First-principles data

When AlBN2 in P-4m2 is calculated with LDA, the lowest zone-center optical phonon frequency (negative if imaginary) is 431.1 cm⁻¹, the ⟨ε∞⟩ is 4.775, the long-wavelength index of refraction (isotropic average) is 2.185 and the signed birefringence (nε − nω) is 0.007. When 4H diamond (C) in P63/mmc (+1.6% uniaxial strain along [0001]) is calculated with PBEsol, the lowest zone-center optical phonon frequency (negative if imaginary) is 386.6 cm⁻¹, the ⟨ε∞⟩ is 5.906, the long-wavelength index of refraction (isotropic average) is 2.430 and the signed birefringence (nε − nω) is 0.087. Experiment gives unstrained C (diamond, Fd-3m) an electronic permittivity of 5.5 and a refractive index of 2.4173 (298 K, type I). Experiment gives unstrained C (graphite, P63/mmc) a size of the birefringence of 0.5 (single crystal). When Ge3Si5 in Cmm2, #35 (ε_[010] = -1.6%, uniaxial) is calculated with GFN1-xTB (tight binding), the lowest zone-center optical phonon frequency (negative if imaginary) is 70.56 cm⁻¹. When HgZnTe2 in P3m1, #156 is calculated with PBE, the lowest zone-center optical phonon frequency (negative if imaginary) is 27.67 cm⁻¹. When Sr2OSe in R-3m, #166 is calculated with PBE, the lowest zone-center optical phonon frequency (negative if imaginary) is 91.29 cm⁻¹ and the ⟨ε∞⟩ is 4.882. We ran MACE-MPA-0 (machine-learned potential) on CuAl3 in C2/m, #12 (ε_[100] = +2.4%, uniaxial) and found that its lowest zone-center optical phonon frequency (negative if imaginary) is 57.86 cm⁻¹. When CoAgAl2 in P4/mmm, #123 is calculated with r2SCAN, the lowest zone-center optical phonon frequency (negative if imaginary) is 91.92 cm⁻¹. We ran PBE on NaLuBiI in P4/mmm, #123 (remark: doubtful) and found that its lowest zone-center optical phonon frequency (negative if imaginary) is 26.92 cm⁻¹. We ran PET-MAD-S 1.6 (machine-learned potential) on a sheet of As2Se3 (-1.6% uniaxial strain along a shortest lattice vector) (remark: doubtful: it relaxed to a cell whose proportions differ from the given one's by over 8%) and found that its lowest zone-center optical phonon frequency (negative if imaginary) is 22.81 cm⁻¹. We ran PBE on Ni2Cu3Al5 in P4/mmm, #123 and found that its lowest zone-center optical phonon frequency (negative if imaginary) is 77.54 cm⁻¹. When AlN is calculated with PBEsol, the lowest zone-center optical phonon frequency (negative if imaginary) is 234.4 cm⁻¹, the ⟨ε∞⟩ is 4.580, the long-wavelength index of refraction (isotropic average) is 2.140 and the signed birefringence (nε − nω) is 0.053. As measured, it has an electronic permittivity of 4.6 and a refractive index of 2.15 (wurtzite, 300 K, infrared). We ran LDA on tetragonal WO3 in P4/nmm, #129 ((001) in-plane biaxial strain of -1.6%) and found that its lowest zone-center optical phonon frequency (negative if imaginary) is -133.8 cm⁻¹. When RuVO3 in R3c is calculated with SevenNet-0 (machine-learned potential) (remark: not the ground state; doubtful: it relaxed to a cell whose proportions differ from the given one's by over 8%), the lowest zone-center optical phonon frequency (negative if imaginary) is 119.3 cm⁻¹. When AuBiCl4 in C2/m, #12 is calculated with PET-OMat-S+D3(BJ) (machine-learned potential), the lowest zone-center optical phonon frequency (negative if imaginary) is -142.8 cm⁻¹. We ran r2SCAN on WMo in Cmme and found that its lowest zone-center optical phonon frequency (negative if imaginary) is 105.7 cm⁻¹. We ran PBE+D2 on LiBr in P63/mmc, #194 ((10-10) in-plane biaxial strain of -3%) and found that its lowest zone-center optical phonon frequency (negative if imaginary) is 117.1 cm⁻¹ and its ⟨ε∞⟩ is 3.619. Experimentally, unstrained LiBr (Fm-3m) has an electronic permittivity of 3.22 (square of refractive index). When Hg2Cd3S2Se3 in R3m, #160 is calculated with Stillinger-Weber (force field), the lowest zone-center optical phonon frequency (negative if imaginary) is 35.35 cm⁻¹. When Ta2S5 in I4/mmm, #139 is calculated with MACE-MPA-0 (machine-learned potential), the lowest zone-center optical phonon frequency (negative if imaginary) is -96.86 cm⁻¹. When TiAl12 in Im-3, #204 is calculated with PBEsol, the lowest zone-center optical phonon frequency (negative if imaginary) is 120.7 cm⁻¹. When BaSrTiZrO6 in Pmmm, #47 is calculated with SevenNet-0 (machine-learned potential), the lowest zone-center optical phonon frequency (negative if imaginary) is -301.8 cm⁻¹. When Ge2Si in Fm-3m, #225 is calculated with PBE, the lowest zone-center optical phonon frequency (negative if imaginary) is 127.1 cm⁻¹. When Cd2SSe in P63mc is calculated with PET-MAD-S 1.6 (machine-learned potential), the lowest zone-center optical phonon frequency (negative if imaginary) is 27.15 cm⁻¹. We ran LDA on SnGeSeTe in R3m, #160 and found that its lowest zone-center optical phonon frequency (negative if imaginary) is 74.14 cm⁻¹. When TiSnS4 in I-4m2, #119 is calculated with PBE, the lowest zone-center optical phonon frequency (negative if imaginary) is -55.85 cm⁻¹. When Al2AsSb in R3m, #160 is calculated with r2SCAN, the lowest zone-center optical phonon frequency (negative if imaginary) is 61.80 cm⁻¹. When PbTiO3 in Amm2, #38 is calculated with CHGNet 0.3.0 (machine-learned potential), the lowest zone-center optical phonon frequency (negative if imaginary) is 40.61 cm⁻¹. When KLaZr2O6 in Imm2 is calculated with SevenNet-l3i5 (machine-learned potential), the lowest zone-center optical phonon frequency (negative if imaginary) is -83.04 cm⁻¹. We ran PBE on a two-dimensional crystal of TaS2 (+1.6% in-plane biaxial strain) and found that its lowest zone-center optical phonon frequency (negative if imaginary) is 210.8 cm⁻¹. We ran PBE on ZrAl2 in Fddd, #70 and found that its lowest zone-center optical phonon frequency (negative if imaginary) is -73.18 cm⁻¹. We ran PET-MAD-S 1.6 (machine-learned potential) on InGa4P2As3 in R3m, #160 and found that its lowest zone-center optical phonon frequency (negative if imaginary) is 42.20 cm⁻¹. We ran CHGNet 0.3.0 (machine-learned potential) on AlB2-type LuB2 in P6/mmm, #191 and found that its lowest zone-center optical phonon frequency (negative if imaginary) is 269.5 cm⁻¹. We ran PBE on TlO4Cl in F-43m, #216 ((110) biaxial strain, ε∥ = +2.25%, ε⊥ = 0) and found that its lowest zone-center optical phonon frequency (negative if imaginary) is -68.42 cm⁻¹, its ⟨ε∞⟩ is 2.435 and its long-wavelength index of refraction (isotropic average) is 1.560. In the lab, unstrained TlO4Cl (orthorhombic, Pnma) shows a refractive index of 1.6446 (at 589 nm, middle principal value).